Calculated properties

At the PBEsol level, SnGe2S3 (space group Immm) shows a formation energy of -0.31 eV per atom.
At the MACE-MPA-0 (machine-learned potential) level, AuRb5Sb2 (space group R-3m) shows a formation energy of -0.44 eV per atom.
According to PET-OMAD-S+D3(BJ) (machine-learned potential), GaScAs2 (space group P3m1) has a formation energy of -0.47 eV per atom.
At the PBEsol level, MoMnCN (space group P-6m2) shows a formation energy of -0.29 eV per atom.
According to PBE, WGe2SiO8 (space group Immm) has a formation energy of -1.79 eV per atom.
According to SCAN, marcasite chromium diantimonide (remark: doubtful: it includes the strain energy of another functional's geometry) has a formation energy of -0.02 eV per atom.
According to WC, In2PN (space group P-4m2) has a formation energy of -0.02 eV per atom.
According to MACE-MPA-0 (machine-learned potential), Be2HgS3 (space group P6_3mc) has a formation energy of -0.62 eV per atom.
At the SevenNet-0 (machine-learned potential) level, ordered K0.5Na0.5NbO3 (space group R3m) shows a formation energy of -2.45 eV per atom.
At the r²SCAN level, copper(I) gallium oxide (space group P4mm) (remark: doubtful: it includes the strain energy of another functional's geometry) shows a formation energy of -0.84 eV per atom.
According to PBE+U, Sr2La2Cr4O11 (space group Cmmm) has a formation energy of -2.91 eV per atom.
At the PET-MAD-S 1.6 (machine-learned potential) level, fluorite magnesium difluoride (space group Fm-3m) shows a formation energy of -3.70 eV per atom. Measurements on MgF2 (P42/mnm) find a formation enthalpy of -1123.4 kJ/mol (298 K).
At the rev-vdW-DF2 level, TiTaAl6 (space group Cmmm) (remark: doubtful: it includes the strain energy of another functional's geometry) shows a formation energy of -0.36 eV per atom.
At the rev-vdW-DF2 level, MoReTe4 (space group P-6m2) (remark: doubtful) shows a formation energy of -0.01 eV per atom.
At the r²SCAN+rVV10 level, AlB3N2Sb2 (space group P3m1) shows a formation energy of 0.28 eV per atom.
At the LDA level, PbCdCu2S4 (space group P4mm) (remark: doubtful: it includes the strain energy of another functional's geometry) shows a formation energy of -0.11 eV per atom.